r2SCAN+rVV10 run on F-terminated Si(110) with one F per top-layer Si atom, etch step F(g) → F (on its neighbour Si), with the surface's Si-Si parted (the first reaction of F• near the Si-Si chain bond of (*Si)(*SiF)2SiF), 1.25 nm² slab cell finished: length of the Si–F bond formed in the reaction, in the product geometry = 1.59 Å
RPBE run on diffusion of the pair of substitutional S and a vacancy on Ti sites along the (131) twin boundary in C54 TiSi2, conventional cell with a the shortest and c the longest edge (remark: not checked against measurements; may depend on the cell's width; the defect's lowest form includes an antisite, and might come apart) finished: defect segregation energy with respect to bulk TiSi₂ (negative = bound) = -1.70 eV
rev-vdW-DF2 run on atomic H adsorbed on Mo(321) precovered with 1.8 PhEt per nm², 1.67 nm² cell, PhEt: ethylbenzene (remark: this method missed its lab check on clean surfaces; the clean surface's cell may differ in width) finished: E_ads − E_ads(clean surface), positive if weaker = 0.02 eV
DFT (PBEsol) run on Ag in Fm3̄m, V_Ag–Nᵢ pair (remark: not checked against measurements) finished: ΔEf relative to the most stable N site = 0.75 eV